Compound  Case  Theory  Ru-O separation at the saddle point for the dissociating bond [Å]  ν_imag of the transition state (magnitude, slab frozen) [cm^-1]  Bader charge on the adsorbate in the transition state (net) [e]  Change in forward activation energy on including zero-point energy [eV]
reaction Ru(chd)(CO)3* → Ru(chd)(CO)2* + CO* on Ru(0001) precovered with 7.5 O per nm²  1.59 nm² cell, chd: 1,3-cyclohexadiene  rev-vdW-DF2  2.89  75  -0.80  -0.02